Calculated properties

Compound	System	Method	Remark	ΔBE(Ga 2p) relative to the Ga mean in the defect-free film [eV]
indium gallium oxide (amorphous, 1 In per 5 Ga)	Ga atom (with a share of the trapped electrons; neighbours O at 1.94, 1.99 and 2.13 Å; nearest metal Ga at 2.92 Å; 1.89 Å from the defect) at an O vacancy (charge 0; the missing O was bonded to 3 Ga; nearest metals Ga at 1.9 Å, Ga at 2.2 Å, Ga at 2.4 Å, Ga at 2.6 Å and Ga at 3.9 Å)	r²SCAN ΔSCF	not checked against measurements; a learned potential made the glass	-1.31
amorphous InGaZnO_x (In/Ga/Zn molar ratio 1/4/1)	Ga atom (neighbours O at 1.90, 1.95, 1.95 and 2.04 Å; H at 1.70 Å; nearest metal Zn at 2.84 Å; 1.7 Å from the defect) at an O vacancy holding one H (charge +1; as H on metal; the missing O was bonded to 1 In, 1 Ga and 1 Zn; nearest metals Ga at 2.1 Å, Zn at 2.1 Å, In at 2.7 Å, Ga at 2.7 Å and Zn at 3.1 Å)	HSE06 ΔSCF on r²SCAN geometries	not checked against measurements; a learned potential made the glass; without the cell's charged background, about 0.2 eV higher per unit of positive charge	-0.05